| Crystal | Space group | Case | Functional | Computed bandgap energy [eV] |
|---|---|---|---|---|
| LiSrP(112̄0) surface | P6₃/mmc | 4.3 Å slab | GW (G0W0@r²SCAN) | 1.6 |
| Sr₅Sn₂(001) surface | C2/c | 12.6 Å slab | BEEF-vdW | 0.0 |